Calculated properties

Formula, Method, Remark, Energy change on adsorbing an isolated atom on the surface (negative if bound) [eV]
lone Co adatom on 3% biaxially compressed Al(111), r2SCAN+rVV10, "this method missed its lab check on metal adatoms; the adatom is metastable, as it's lower once it enters or rearranges the surface; functionals disagree on its spin", -3.001
Hf monomer on W(100), RPBE, the same calculation in r2SCAN+rVV10 missed its lab check on metal adatoms, -6.390